First-principles data

TiVWGe6 in P2, no. 3, -1.2% uniaxial strain along [010]
functional: r2SCAN
density of electronic states g(E) within roughly 0.2 eV on either side of the Fermi level: 0.432 states/eV per atom

Hf3ZrO8 in Pmm2, -2.4% biaxial strain in the (100) plane
functional: PBE
average volume per atom: 11.0 A^3/atom

GaSb2BBi4 in P3m1, no. 156
functional: PBE
D_calc: 6.896 g/cm^3
mean nearest-neighbour distance: 2.731 angstrom
a-axis length: 4.172 angstrom
c-axis lattice parameter: 18.53 angstrom
average distance from the Sb site to its 4 nearest neighbors: 3.179 angstrom

rutile TiO2, -2% biaxial strain in the (001) plane
functional: r2SCAN
conduction-band effective mass: 0.88 mₑ
lab value: unstrained TiO2 (anatase, I41/amd): electron mass 1 m_e (single crystal)

Hf3Sn3N8 in R3, no. 146
functional: PBEsol
remark: without LO-TO splitting
highest phonon wavenumber at q = 0 (without LO–TO splitting): 781 cm⁻¹

Fe2CoPd in Cmmm, no. 65
functional: PBEsol
density of electronic states g(E) within roughly 0.2 eV on either side of the Fermi level: 0.736 states/eV per atom
spin polarization around the Fermi energy: -55.34 %
maximum atom-resolved spin moment: 2.787 μ_B

KNa2AgO2 in I4mm
functional: MACE-MPA-0 (machine-learned potential)
GH: 7.17 GPa
E_VRH: 20.09 GPa
elastic tensor component C11: 62.13 GPa
elastic tensor component C12: 15.29 GPa
elastic tensor component C13: 25.70 GPa
elastic tensor component C33: 48.03 GPa

SrPd2As2 in I4/mmm, no. 139, at 2 GPa
functional: r2SCAN
density of electronic states g(E) within roughly 0.2 eV on either side of the Fermi level: 0.368 states/eV per atom